HSE06 hybrid DFT run on MgRh2Si in Fm-3m, (110) surface, 4.2 Å film (remark: doubtful: it includes the strain energy of another functional's geometry) finished: E_surf = 1.5 J/m^2
DFT-LDA run on NiB in I41/amd, (110) surface, 4.1 Å film (remark: doubtful: it includes the strain energy of another functional's geometry) finished: E_surf = 2.1 J/m^2
HSE06 hybrid DFT run on CuGeAsSe in R3m, (112̄0) facet, film thickness 5.9 Å (remark: doubtful: it includes the strain energy of another functional's geometry) finished: E_surf = 0.6 J/m^2
GGA-PBEsol run on Ir2Si in Pnma, (001) surface, 11.5 Å film finished: E_surf = 2.4 J/m^2
EAM (force field) run on Pt₂Ag₃ in P4₂/m, (001) facet, film thickness 8.0 Å finished: E_surf = 1.5 J/m^2
GGA-PBEsol run on Na₂TaVSe₄ in P6̄m2, (112̄0) facet, film thickness 5.2 Å finished: E_surf = 0.8 J/m^2
r2SCAN-L run on Co₂PdSi₂ in P4/mbm, (100) facet, film thickness 13.2 Å (remark: doubtful: it includes the strain energy of another functional's geometry) finished: E_surf = 2.2 J/m^2
r2SCAN meta-GGA run on Ti4In2C in I41/amd, (001) surface, 12.7 Å film finished: E_surf = 1.2 J/m^2
sX-LDA run on MgCuP in P4/nmm, (001) facet, film thickness 6.1 Å (remark: doubtful: it includes the strain energy of another functional's geometry) finished: E_surf = 0.9 J/m^2
MACE-MPA-0 (machine-learned potential) run on Y3GaSe2 in Immm, (010) surface, 8.6 Å film finished: E_surf = 0.7 J/m^2
BLYP run on Nb₅Se₄ in I4/m, (110) facet, film thickness 20.9 Å (remark: doubtful: it includes the strain energy of another functional's geometry) finished: E_surf = 0.2 J/m^2
r2SCAN meta-GGA run on HfZrCu₃ in Cmcm, (010) facet, film thickness 12.6 Å finished: E_surf = 1.8 J/m^2